compound; symmetry; system; method; remark; result
WC-type niobium nitride; P-6m2; point defect Pt_Nb, 1 in every 18 substituted; PBEsol; -; density of states within about 0.4 eV of the Fermi level 0.161 states/eV per atom
SrPd2ZnGa intermetallic; I-4m2; point defect V_Zn[0], 25-atom supercell, referenced to the pure elements; PBEsol; -; formation energy 1.09 eV
La2FeCoCGe2; Cm; -; PBEsol; -; shortest distance between two atoms 1.744 Å
Ba3Rh2O7 (barium rhodium oxide); I4/mmm; point defect V_O[0] (site 2 of 3), 24-atom supercell, referenced to the pure elements; r²SCAN; -; formation energy 3.07 eV
YCoAl2 intermetallic; Cmcm; (0 0 1) facet, 3.5 Å thin film; HSE06; doubtful; density of states within about 0.2 eV of the Fermi level 0.556 states/eV per atom
La2AgIn3; P3m1; neutral In-on-Ag antisite, 36-atom cell; BEEF-vdW; -; density of states within about 0.4 eV of the Fermi level 0.551 states/eV per atom
Sc2TeSe; R-3m; neutral Se interstitial, 28-atom cell; HSE06; -; density of states within about 0.4 eV of the Fermi level 0.430 states/eV per atom
CaPd6In6; C2/m; neutral Pd-on-In antisite (14-fold site), 26-atom cell; PBEsol; -; density of states within about 0.4 eV of the Fermi level 0.453 states/eV per atom